When a Na-for-Sr substitution in CuSrSeF (P4/nmm, tetragonal) (25% Na substitution) is calculated with MS-PBEl (remark: doubtful), the total spin moment m<sub>s</sub> of the cell is 0.319 Bohr magnetons and the max. atomic spin moment m<sub>s</sub> is 0.040 Bohr magnetons. When BaSb<sub>2</sub>P (C2/m, monoclinic) is calculated with SOGGA11 (remark: doubtful: it relaxed to a cell whose proportions differ from the given one's by over 8%), the DOS within ~0.4 eV of E<sub>F</sub> is 0.225 states/eV per atom. When GaCuTa<sub>4</sub> (I422, tetragonal) is calculated with HSE12, the DOS within ~0.4 eV of E<sub>F</sub> is 0.422 states/eV per atom. We ran DFT (PBEsol) on Cu substituting for Co in Co2FeAl (Fm-3m) (1 in 16) and found that its DOS within ~0.4 eV of E<sub>F</sub> is 0.489 states/eV per atom, its spin polarisation in the vicinity of the Fermi level is -10.65 %, its total spin moment m<sub>s</sub> of the cell is 37.96 Bohr magnetons and its max. atomic spin moment m<sub>s</sub> is 2.730 Bohr magnetons. We ran vdW-DF on a (001) surface slab of IrNb (thickness ≈ 10 Å, V substituted for the outermost Nb) and found that its workfunction is 4.04 eV. We ran r²SCAN+SOC on Pt<sub>2</sub>Ru (I4/mmm, tetragonal) and found that its DOS within ~0.2 eV of E<sub>F</sub> is 1.312 states/eV per atom and its mean carrier speed at the Fermi energy is 3.728 10⁵ m/s. We ran DFT (PBEsol) on the neutral Se vacancy in RbCsTeSe (P3m1, trigonal) (36 atoms per supercell, pure elements as reference) and found that its energy of formation is 0.76 eV. We ran HSE06 hybrid DFT on the neutral Zn vacancy in ZnPd<sub>2</sub>Mg (I4/mmm, tetragonal) (32 atoms per supercell, pure elements as reference) (remark: doubtful: it includes the strain energy of another functional's geometry) and found that its energy of formation is 1.88 eV. When the (100) surface of CuSn2 (Pnma) (10.7 Å film) is calculated with DFT (PBEsol), the DOS within ~0.2 eV of E<sub>F</sub> is 0.428 states/eV per atom. We ran MACE-MPA-0 (machine-learned potential) on the neutral In vacancy in Ga<sub>3</sub>InN<sub>4</sub> (P-4m2, tetragonal) (32 atoms per supercell, pure elements as reference) and found that its energy of formation is 4.95 eV. When W<sub>2</sub>ZrTe<sub>6</sub> (P-31m, trigonal) is calculated with DFT-LDA, the heat of formation is -0.18 eV atom⁻¹. When Ge<sub>10</sub>SiC (Cm, monoclinic) is calculated with HSE06 hybrid DFT, the DOS within ~0.4 eV of E<sub>F</sub> is 0.050 states/eV per atom. We ran DFT-LDA on an Al<sub>2</sub>ScSi<sub>2</sub>(0001) slab (P-3m1, trigonal) (6.2 Å thick layer) and found that its workfunction is 4.40 eV. We ran DFT (PBEsol) on a Bi<sub>2</sub>NbCaO<sub>8</sub>(010) slab (Cmmm, orthorhombic) (10.7 Å thick layer) and found that its calculated bandgap energy is 0.00 eV. When a Ga<sub>2</sub>Pd<sub>7</sub>Sc(100) slab (I4/mmm, tetragonal) (4.0 Å thick layer) is calculated with HSE06 hybrid DFT, the workfunction is 4.45 eV. When CdPb<sub>4</sub>Te<sub>2</sub>S<sub>3</sub> (Immm, orthorhombic) is calculated with r2SCAN meta-GGA (remark: doubtful: the cell and its end members may not have kept one structure), the mixing enthalpy with respect to Immm Pb<sub>4</sub>CdTe<sub>5</sub> and Immm Pb<sub>4</sub>CdS<sub>5</sub> is 39.85 meV/atom. We ran r2SCAN meta-GGA on an AlGeP(11-20) slab (P3m1, trigonal) (9.8 Å thick layer) and found that its VBM depth below vacuum is 5.23 eV. We ran DFT (PBEsol) on Bi<sub>3</sub>AsSe<sub>2</sub> (C2/c, monoclinic) and found that its DOS within ~0.4 eV of E<sub>F</sub> is 0.486 states/eV per atom. When Pb substituting for Nb (12-fold site) in Nb3B2 (P4/mbm) (8.33% Pb) is calculated with r2SCAN meta-GGA, the a-axis length is 6.245 angstrom, the c-axis lattice parameter is 3.324 angstrom, the mean distance between the dopant and its 12 nearest neighbours is 2.812 angstrom and the volume change per atom is 2.119 %. We ran r²SCAN+D3(BJ) on ScSeCl (Pmmn) and found that its volume per atom is 24.6 A^3/atom. When Cu<sub>9</sub>Ag<sub>2</sub>AlNi<sub>3</sub> (Cm, monoclinic) is calculated with r2SCAN meta-GGA, the volume per atom is 12.2 A^3/atom. We ran r2SCAN meta-GGA on a Sn-for-Bi substitution in BiLuSr<sub>2</sub>O<sub>6</sub> (R-3, rhombohedral) (substitution level 1/4) and found that its calculated largest E<sub>g</sub> near the Fermi energy is 2.343 eV and its calculated ε(lowest unoccupied) − ε(highest occupied) is 0.000 eV. We ran MACE-MPA-0 (machine-learned potential) on As substituting for Se in Ge2S3Se (Cm) (1 in 6) (remark: doubtful: it includes the strain energy of another functional's geometry) and found that its substitutional energy is 0.95 eV. When a neutral vanadium interstitial in VNbI<sub>6</sub> (P-31m, trigonal) (24 atoms per supercell, pure elements as reference) is calculated with rVV10, the energy of formation is 0.60 eV.